Q: What does DFT-r2SCAN give for Sr2LaAu (space group Amm2)?
A: The occupation n_5d per La atom is 2.5, the barycentre of the filled part of the La 5d band referenced to the Fermi energy is -1.68 eV, the occupation n_4f per La atom is 0.1, the barycentre of the filled part of the La 4f band referenced to the Fermi energy is -2.43 eV, the occupation n_5d per Au atom is 9.6 and the barycentre of the filled part of the Au 5d band referenced to the Fermi energy is -5.02 eV.